First-principles data

CaY₂Al₂ [P4/mbm] was studied in r2SCAN, where its local magnetic moment on Ca equals 0.13 μ_B and its local magnetic moment on Y equals 0.15 μ_B. Within r2SCAN, Sr₂CdIrO₆ [C2/m] is found to have a splitting between the top valence band and the next same-spin band of 0.21 eV.